{"formula": "thermal ALD of ruthenium films on the Ru(0001) substrate by sequential exposures to [Ru(acac)3] and B₂H₆", "case": "doses: 10 Pa for 2 s then 100 Pa for 10 s, with 5 s purges, acac: acetylacetonate", "xc": "a mean-field microkinetic model on RPBE//rev-vdW-DF2 (worse than guessing on published processes)", "remark": "this model missed its lab check; the model has no sink for the precursor's carbon, so any that stays limits growth; no growth of Ru, with solid B favoured; that may be false, as this functional puts deposition too far uphill", "net GPC (Ru, 100 °C) [atoms/nm²]": 0.00, "net GPC (Ru, 200 °C) [atoms/nm²]": 0.00, "net GPC (Ru, 300 °C) [atoms/nm²]": 0.00, "net GPC (Ru, 400 °C) [atoms/nm²]": 0.00}